DFT results

[r²SCAN+rVV10] H/Si(001)-(2×1) (fully covered apart from the reacting sites), band of the rock of CH3 bonded to Si (mixed with the wag of SiH2 bonded to C and Ge; the higher in wavenumber of 2 such; 2 modes per cell) at the reacting site after the step SiH3CH3(g) → SiH2CH3* + H* (at the two atoms of one dimer (bare Ge and bare Ge)), 2.4 nm² surface cell (remark: the product may have lower forms): intensity-weighted harmonic frequency ΣI_iω_i/ΣI_i = 862 1/cm, harmonic frequency of the deuterated isotopologue (D replacing H) = 672 1/cm
[DFT-r2SCAN] 4H-SiC (space group P6_3mc), N_i-N_i, 4H polytype, charge 0, C1 symmetry, further mode above the host's phonon bands: the only one, largest on a C with 4 Si as neighbours: harmonic frequency ω = 987 1/cm
[r²SCAN+rVV10] α-quartz SiO2(0001) with 9.7 F per nm², band of the Si-F stretch of F bonded to Si (the lower in wavenumber of 2 such; one mode per cell), 1.4 nm² cell (remark: such values missed their lab check in r2SCAN+rVV10): harmonic frequency ω = 934 1/cm
[ωB97X-D3(BJ)] gaseous MoSF⁺, triplet, cation of: fluorosulfidomolybdenum: harmonic normal-mode frequency no. 1 of 3 counted from the lowest = 153 1/cm, harmonic normal-mode frequency no. 2 of 3 counted from the lowest = 642 1/cm, harmonic normal-mode frequency no. 3 of 3 counted from the lowest = 738 1/cm
[HSE06 at r²SCAN's lattice] ordered Hf0.5Zr0.5O2 (space group Pc), Ta_Hf-O_i, polar orthorhombic phase, Hf and Zr in alternate (001) planes, charge +1, at a 3-fold site of O, C1 symmetry, local vibrational mode: the only one, mainly a stretch of O-O (remark: its lab check passed, but had no case like this): harmonic frequency ω = 1058 1/cm
[DFT-r2SCAN] theta-Al2O3 (space group C2/m), F on O's site next to interstitial H, charge 0, at a 3-fold site of O, C1 symmetry, local vibrational mode: the 3rd highest of 3, a bend or wag of H across its bonds to Al and Al: harmonic frequency ω = 1215 1/cm
[DFT-r2SCAN] m-HfO2, Sn_Hf-H_i, charge +1, C1 symmetry, local vibrational mode: the highest of 2, mainly a stretch of O-H: harmonic frequency ω = 3517 1/cm, harmonic wavenumber with deuterium substituted for the hydrogen atom of the defect = 2558 1/cm, ω_harm (¹⁶O→¹⁸O, one O at 0.98 Å from defect H) = 3506 1/cm
[RPBE at r²SCAN's lattice] wurtzite GaN (space group P63mc), Mn on Ga's site next to interstitial H, charge +1, Cs symmetry, local vibrational mode: the highest of 4, mainly a stretch of N-H: harmonic frequency ω = 3334 1/cm
[PBEsol at r²SCAN's lattice] Ca1 F2 (space group Fm-3m), O_F-V_F, charge 0, C2v symmetry, local vibrational mode: the highest of 3: harmonic frequency ω = 492 1/cm
[rev-vdW-DF2] AlN(0001) with 0.75 ML NH2 and 0.25 ML NH3 on the top-layer Al atoms, band of the N-H stretch of hydrogen-bonded NH3 bonded to Al (the lower in wavenumber of 2 such; 3 modes per cell), 1.0 nm² surface cell (remark: the slab has an unscreened polarization field): intensity-weighted harmonic frequency ΣI_iω_i/ΣI_i = 2848 1/cm
[r²SCAN+rVV10] bixbyite In2O3(111) hydroxylated to 3.4 bridging OH groups per nm², band of the O-H stretch of OH bonded to three In (one mode per cell) at the reacting site after the step O-H* + MoO2Cl2 → O-MoO2Cl* + HCl, 1.8 nm² surface cell (remark: such values missed their lab check in r2SCAN+rVV10; the product may have lower forms): harmonic frequency ω = 3788 1/cm, anharmonic wavenumber ν̃_anh (Morse approximation) = 3601 1/cm, harmonic frequency of the deuterated isotopologue (D replacing H) = 2758 1/cm
[r²SCAN+rVV10] Si0.5Ge0.5(100)-(2×1), with one H on each dimer atom, gain peak (mostly the Si-H stretch of SiH bonded to two Ge and Si) in the infrared difference spectrum (after less before, reacting groups only, field normal to the surface, 20 cm-1 line width) of the step Si-H* + Hf(NMe2)4 → Si-Hf(NMe2)3* + HNMe2, 1.2 nm² cell (remark: one random arrangement of the alloy; the product may have lower forms): harmonic frequency ω = 2135 1/cm
[r²SCAN+rVV10] β-Si3N4(0001) (NH2: 6.0 nm⁻², NH: 6.0 nm⁻²), loss peak (mostly the antisymmetric N-H stretch of weakly hydrogen-bonded NH2 bonded to Si) in the infrared difference spectrum (after less before, reacting groups only, field normal to the surface, 20 cm-1 line width) of the step N-H* + SiMe3(NMe2) → N-SiMe2(NMe2)* + CH4, 1.5 nm² surface cell (remark: such values missed their lab check in r2SCAN+rVV10; the product may have lower forms): harmonic frequency ω = 3600 1/cm
[DFT-PBEsol] OH-covered wurtzite ZnO(10-10) with 3.0 terminal OH nm⁻², 3.0 bridging OH nm⁻² and 3.0 H2O nm⁻², band of the bend of OH bonded to three Zn (mixed with the wag of OH2 bonded to Zn; the lower in wavenumber of 2 such; 4 modes per cell), 1.3 nm² surface cell (remark: such values missed their lab check in r2SCAN+rVV10): intensity-weighted harmonic frequency ΣI_iω_i/ΣI_i = 1049 1/cm
[DFT-r2SCAN] 2H-WSe2 (space group P63/mmc), interstitial H next to interstitial H, 2H polytype, at the measured lattice, charge 0, Ci but nearly C2h symmetry, local vibrational mode: the 2nd highest of 5, mainly a rattling of the whole H2 molecule: harmonic frequency ω = 696 1/cm, ω_harm (H → D at both defect H sites) = 497 1/cm
[r²SCAN+rVV10] H/Ge(001)-(2×1) (fully covered apart from the reacting sites), band of the symmetric Si-H stretch of SiH3 bonded to Ge (2 modes per cell) at the reacting site after the step Si2H6(g) → SiH3* + SiH3* (at the two atoms of one dimer (bare Ge and bare Ge)), 2.6 nm² surface cell (remark: the product may have lower forms): intensity-weighted harmonic frequency ΣI_iω_i/ΣI_i = 2198 1/cm, anharmonic wavenumber ν̃_anh (Morse approximation) = 2120 1/cm, harmonic frequency of the deuterated isotopologue (D replacing H) = 1563 1/cm